DFT results

Ga4Bi3Sb (space group P-43m); mBEEF; mean atomic volume 31.2 Å³/atom
Ca2PdPt3 (space group R-3m); optB88-vdW (remark: doubtful: it includes the strain energy of another functional's geometry); formation energy from the elements -0.95 eV atom⁻¹